First-principles data

When Ca₂Cu₆As₅ (I4/mmm) is calculated with DFT (r2SCAN), the formation energy is -0.4 eV/atom.
We ran DFT (r2SCAN) on Ca₃Zr₂O₇ (Cmcm) and found that its formation energy is -3.5 eV/atom.
We ran r2SCANh on La₃SbO₇ (Cmcm) and found that its formation energy is -3.2 eV/atom.
We ran DFT (r2SCAN) on Si2TeS (Pmc21) and found that its formation energy is 0.1 eV/atom.
When ordered Rb₀.₅Na₀.₅TaO₃ (Amm2) is calculated with r2SCAN+rVV10, the formation energy is -2.9 eV/atom.
When Au₃Sn (I4/mmm) is calculated with DFT (r2SCAN), the formation energy is 0.0 eV/atom.
We ran DFT (r2SCAN) on SmCuIn₂ (Cmcm) and found that its formation energy is -0.5 eV/atom.
We ran DFT (r2SCAN) on BaGa₂GeSe₆ (P1) and found that its formation energy is -1.0 eV/atom.
When Ho₂Co₁₅Ni₂ (R3̄m) is calculated with DFT (r2SCAN), the formation energy is -0.1 eV/atom.
When LaPtIn (P-62m) is calculated with DFT (r2SCAN), the formation energy is -1.1 eV/atom.
When Sc₄Zn (I4/mmm) is calculated with DFT (r2SCAN), the formation energy is -0.1 eV/atom.
When CuCo2S4 (Fd-3m) is calculated with DFT (r2SCAN), the formation energy is -0.5 eV/atom.
We ran r2SCAN+U on Sr3Cr2O7 (I4/mmm) and found that its formation energy is -2.7 eV/atom.
When ScInS₃ (Fddd) is calculated with DFT (r2SCAN), the formation energy is -1.4 eV/atom.
When Ti₆Si₂B (P6̄2m) is calculated with DFT (r2SCAN), the formation energy is -0.7 eV/atom.
We ran DFT (r2SCAN) on Nb₂CdC (P6₃/mmc) and found that its formation energy is -0.4 eV/atom.
We ran r2SCAN+U on Pr₂CuFeO₆ (P2₁/c) and found that its formation energy is -2.5 eV/atom.
When Rb2Sn3O7 (Pnma) is calculated with hybrid DFT (HSE06), the formation energy is -1.7 eV/atom.
When Zr₂RhCu (P2₁/m) is calculated with r2SCAN+rVV10, the formation energy is -0.5 eV/atom.
We ran r2SCANh on SrPd₃O₆ (Cmmm) and found that its formation energy is -1.1 eV/atom.
When orthorhombic La₂TiO₅ is calculated with DFT (r2SCAN), the formation energy is -3.7 eV/atom.
We ran DFT (r2SCAN) on WMn₂Ni₉ (P4/mmm) and found that its formation energy is -0.1 eV/atom.
We ran DFT (r2SCAN) on Tb₂Fe₃Si₅ (P4/mnc) and found that its formation energy is -0.6 eV/atom.
We ran r2SCAN+rVV10 on SrP6N12H4 (Cmce) and found that its formation energy is -0.7 eV/atom.